- 4H-SiC (space group P63mc, No. 186), Si on the C site adjacent to the C self-interstitial (Si_C–C_i): HSE06 (remark: Si_C–C_i(+4) has rearranged away from the named sites; Si_C–C_i(+4) may not be converged) E_b (p-type limit, E_F = E_v, positive means attraction) 5.28 eV